Simulation summary

We ran BEEF-vdW on Cu₄Ba₃Sb₄ (No. 12) (at 4 GPa) and found that its electronic DOS in a window of about ±0.4 eV centered on the Fermi energy is 0.240 states/eV per atom. We ran DFT (PBEsol) on SrPdAs (P-6m2) (on the lattice of BaPdAs) and found that its ΘD (elastic) is 231.5 K. When Zn₃Cu₂Mn₃ (No. 71) is calculated with r2SCAN meta-GGA, the total magnetic moment per atom is 1.42 μB per atom. We ran DFT-LDA on Sn4STe3 (R3m) (remark: doubtful: it includes the strain energy of another functional's geometry) and found that its formation energy per atom is -0.31 eV atom⁻¹.